{"formula": "trigonal HfMoCN", "sg": "P3m1, No. 156", "case": "point defect Ti_Hf, 1 in 9", "xc": "r2SCAN", "substitutional energy [eV]": -0.26}
{"formula": "zinc-blende GaAs", "sg": "F-43m", "case": "Be substituting for Ga, 1 in 16", "xc": "PET-OMAD-S (machine-learned potential)", "substitutional energy [eV]": 0.42}